- monoclinic MoO2: r²SCAN bulk modulus 279 GPa
- Hf2O2SSe (No. 99): r²SCAN+rVV10 volume 14 Å³/atom
- GaO3Sc (No. 12): HSE06 net moment 0.0 μB/atom
- CuN3Zr2 (No. 194), interstitial He atom (He_i): r²SCAN binding energy of one added He atom -0.85 eV, volume that one added He atom takes up 0.0 Å³, change of the cell's net moment with one He atom added 0.00 μB
- Nb10O23 (No. 12): r²SCAN bulk modulus 171 GPa
- HfTaTe (No. 129): r²SCAN+rVV10 energy of formation -0.5 eV/atom
- I2OTa (No. 59): HSE06 calculated band gap 1.8 eV
- Au3Zn (Cmce), (210) surface: r²SCAN work function 5.0 eV